Simulation summary

According to r2SCAN+rVV10, NpB6O12 [#15] has an incompressibility of 51 GPa. According to r2SCAN, a native O interstitial in barium yttrium copper oxide (Ba8Y4Cu12O25) [#65] has a single-atom oxygen binding energy in the host of 1.06 eV, a relaxation volume of one O interstitial of 0.5 Å³, a difference in total cell magnetic moment (with minus without one interstitial O atom) of 0.00 μB and a magnitude of the volume change on inserting one O atom of 0.5 Å³. At the r2SCAN level, a CaBe2Ge2-type TbIr2Si2(201) slab shows a workfunction of 4.12 eV. At the a learned potential, on slabs that it relaxed and DFT didn't level, scandium oxide (Sc2O) [#136] (face: (0 0 1)) shows an average surface energy of the equilibrium crystal shape from slabs relaxed with a machine-learned potential rather than DFT of 1.38 J m⁻², an area fraction of the dominant facet family in the Wulff shape (MLIP-relaxed slabs, no DFT relaxation) of 50 %, a Wulff shape flatness (MLIP-relaxed slabs, no DFT relaxation) of 1.01, an equilibrium crystal shape (ECS) elongation from MLFF-relaxed slabs without DFT relaxation of 1, an equilibrium morphology sphericity (slabs optimised by ML potential, not by DFT) of 0.95 and an area fraction of {001} facets in the Wulff shape (MLIP-relaxed slabs, no DFT relaxation) of 2 %. At the HSEsol level, CaAg5BeAl5Te12 [#5] shows a formation energy from the elements of -0.52 eV atom⁻¹. At the r2SCAN level, the Ta-Fe-Os-Al compound Ta2FeOsAl2 [#63] shows a net transport spin polarization along the majority-spin direction of 0.00 %, a lowest Drude plasma frequency in any crystal direction of 2.38 eV, a maximum directional plasma frequency ωp,max of 2.45 eV, a ρλ of 21.3 10⁻¹⁶ Ω m², a ρ × λ (best axis) of 19.7 10⁻¹⁶ Ω m² and a ρλ figure of merit along the least favorable axis of 23.4 10⁻¹⁶ Ω m². At the r2SCANh level, strontium bismuth aluminum oxide (Sr3Bi2Al2O3) [#143] shows a calculated electronic band gap of 1.56 eV. According to r2SCAN+U, La7Ni8ScO16(O2)8 [P1] has a theoretical density of 5.46 g/cm^3. At the G₀W₀@r2SCAN level, Cd4(OH)S3Cl [P21/m] shows a calculated fundamental band gap from G₀W₀ of 2.73 eV. At the r2SCAN+rVV10 with independent particles and HSE06's gap, where absorption reaches 1 per μm level, rubidium gadolinium scandium oxide (Rb2GdScO4) [#162] (gap: HSE06, wavelength: 589, thickness: 500) (remark: 0.36 eV above the gap) shows an absorption onset (α = 1 μm⁻¹) of 5.39 eV. At the r2SCAN+rVV10 level, PbHg10RuSe4S8 [P1] shows a V/N of 23.6 Å³/atom. According to r2SCAN, a SrBiSbO6(0001) slab [#149] has an E_surf of 0.82 J m⁻².